DFT results

With DFT-r2SCAN, we obtain for Hg3AsS4Br in P6_3mc a valence-band hole effective mass within the ab plane of 11 m0 and a hole eff. mass (c direction) of 0.74 m0. Calculations on Ba5LaSi6 in Pnma with DFT-r2SCAN yield an avg. Bader vol. (Ba) of 33.5 Å^3, an avg. Bader vol. (La) of 23.6 Å^3 and an avg. Bader vol. (Si) of 31.9 Å^3. With r²SCAN+rVV10, we obtain for K2Bi2SnS6 in C2/m an energy separation ΔE to the next valence band of 0.57 eV. With r²SCAN+rVV10, we obtain for BiZnCl5 in C2/c a mean energy of the filled chlorine 3p states measured from the valence band edge of -1.86 eV. With DFT-r2SCAN, we obtain for VPd8 in I4/mmm a maximum spin moment within an atomic sphere of 1.05 μ_B. With r²SCAN+rVV10, we obtain for ZnScInTe3 in Cmcm a single-crystal elastic constant C44 of 2.9 GPa, a single-crystal elastic constant C55 of 23.1 GPa and a single-crystal elastic constant C66 of 26.4 GPa. With r²SCAN+rVV10, we obtain for Ba6AsPo2I3 in C2/m a calculated Eg (with SOC) of 0.00 eV. Calculations on Ba2Ag3ZnBi4 in P-4m2 with r²SCAN+rVV10 yield a Bi 6s PDOS per atom integrated over occupied states of 1.9, a Bi 6s-band center vs. EF (occupied states) of -11.17 eV, a Bi 6p PDOS per atom integrated over occupied states of 4.1 and a Bi 6p-band center vs. EF (occupied states) of -2.73 eV. Calculations on quaternary Heusler CrFeCoGa in F-43m with DFT-r2SCAN yield a formation enthalpy of 0.01 eV atom⁻¹. With DFT-r2SCAN, we obtain for Mg3Ag2Zn in P4/mmm a real permittivity ε′ at 633 nm of -31 and an Im(ε) at 633 nm of 20. With DFT-r2SCAN, we obtain for Pd5AgAs2 in Immm a bare intraband plasma frequency ħω_p of 4.18 eV, a lowest bare plasma energy over all polarisations of 3.66 eV, a Q_LSP (−ε′/ε″) at 633 nm of 0.55, a solar absorptance at zero transmittance of 37 %, a visible light transmittance of a 10 nm film of 33 % and a hyperbolic spectral bandwidth Δ(ħω) of 0.00 eV. Calculations on CaLaNi4Si2 in P-6m2 with DFT-r2SCAN yield a ratio of absorption cross-section to particle volume for a small sphere suspended in water at wavelengths of 400 to 700 nm of 24 μm²/μm³ and a ratio of absorption cross-section to particle volume for a small sphere suspended in water at wavelengths of 700 to 1350 nm of 6.2 μm²/μm³.